{"compound": "ScTaO₄ (scandium tantalate)", "space_group": "I4̄m2, #119", "method": "PET-OMAD-S (machine-learned potential)", "lowest optical phonon frequency at Γ (imaginary shown as negative) [cm^-1]": 111.0, "direction-averaged lattice contribution to the thermal conductivity at 300 K [W/(m K)]": 12.06, "κph(300 K) perpendicular to the c axis [W/(m K)]": 15.96, "phonon thermal conductivity along the c-axis at 300 K [W/(m K)]": 4.264, "directionally averaged lattice thermal conductivity at 300 K without isotope scattering [W/(m K)]": 12.06}
{"compound": "C (carbon)", "space_group": "Fd3̄m, #227", "system": "-2.4% uniaxial strain along [111]", "method": "r²SCAN+D4", "lowest optical phonon frequency at Γ (imaginary shown as negative) [cm^-1]": 1336, "average ε∞": 5.748, "directionally averaged long-wavelength refractive index": 2.397, "Δn (ne − no)": -0.057, "lab value": "unstrained C (diamond, Fd-3m): electronic permittivity = 5.5 (300 K), refractive index = 2.4 (optical); unstrained C (graphite, P63/mmc): size of the birefringence = 0.5 (single crystal)"}
{"compound": "MgAg₂SiSe₄", "space_group": "I4̄, #82", "method": "r²SCAN", "lowest optical phonon frequency at Γ (imaginary shown as negative) [cm^-1]": 21.63, "average ε∞": 6.155, "directionally averaged long-wavelength refractive index": 2.481}
{"compound": "HfCrAg", "space_group": "P4/nmm, #129", "method": "MACE-MPA-0 (machine-learned potential)", "lowest optical phonon frequency at Γ (imaginary shown as negative) [cm^-1]": 37.77}
{"compound": "LiLaS2", "space_group": "P-3m1", "method": "GGA-PBEsol", "lowest optical phonon frequency at Γ (imaginary shown as negative) [cm^-1]": -89.40, "average ε∞": 6.011, "directionally averaged long-wavelength refractive index": 2.452, "Δn (ne − no)": -0.276}
{"compound": "NbPtAl₂", "space_group": "P4/mmm, #123", "method": "HSE", "lowest optical phonon frequency at Γ (imaginary shown as negative) [cm^-1]": 94.45}
{"compound": "GaAl₃PAs₃", "space_group": "Cm, #8", "system": "-1% biaxial strain in the (010) plane", "method": "GGA-PBEsol", "lowest optical phonon frequency at Γ (imaginary shown as negative) [cm^-1]": 65.37, "average ε∞": 9.918, "directionally averaged long-wavelength refractive index": 3.149}
{"compound": "NbRu₂Al", "space_group": "Fm3̄m, #225", "system": "+1.5% biaxial strain in the (001) plane", "method": "r²SCAN", "lowest optical phonon frequency at Γ (imaginary shown as negative) [cm^-1]": 193.3}